When S(Sb) (q = 0) (site 3 of 4) in a sheet of Sb4STe5 (20-atom cell, chemical potentials of the pure elements) is calculated with HSE06 (remark: doubtful: it includes the strain energy of another functional's geometry), the formation energy is 1.3 eV.
When the Ba2CaAg2S4(010) surface (C2/m) (4.0 Å slab) is calculated with PBEsol, the electron affinity is 2.0 eV.
When the AgCu(001) surface (P2_1/m) (6.0 Å slab) is calculated with PBEsol, the density of states within about 0.2 eV of the Fermi level is 0.279 states/eV per atom.
We ran optB88-vdW on I(Se) (site 1 of 3) in Pt5S5Se3Te2 (P3m1) (site fraction 1/9) and found that its density of states within about 0.4 eV of the Fermi level is 0.329 states/eV per atom.
We ran PET-MAD-S 1.6 (machine-learned potential) on Vac(Si) (q = 0) in K2SiAs2 (Ibam) (30-atom cell, chemical potentials of the pure elements) and found that its formation energy is 2.7 eV.
When Zr(Ni) in L12 Ni3In (site fraction 1/24) is calculated with r2SCAN, the mean distance from the doped site to its 12 nearest neighbours is 2.715 Å and the change in volume per atom is 2.880 %.
We ran PBEsol on a film with its surfaces parallel to the (110) planes of lanthanum dititanate (La2Ti2O7) (thickness ≈ 12 Å, indices referred to the ordered cell) and found that its lattice constant a is 5.142 Å, its lattice constant b is 6.047 Å, its mean distance to the nearest neighbour is 1.906 Å and its height between the outermost atoms is 10.27 Å.
We ran HSE06 on beta-KSiH3 (Pnma) and found that its theoretical widest gap near the Fermi level is 3.299 eV and its theoretical gap between filled and empty levels is 3.299 eV.